Calculated properties

We ran HSE on SiSe2 (I-42d) and found that its electronic permittivity is 5.82, its refractive index is 2.41, its birefringence is 0.016, its reflectance below the gap is 0.171 and its electronic polarisability is 11.3 Å³ per formula unit.

When triclinic Ti$_{4}$Cr$_{2}$O$_{11}$ (P-1) is calculated with r2SCAN+U and HSE06, the electronic permittivity is 5.68, the ionic permittivity is 42.5, the refractive index is 2.38, the birefringence is 0.166, the reflectance below the gap is 0.167 and the electronic polarisability is 25.5 Å³ per formula unit.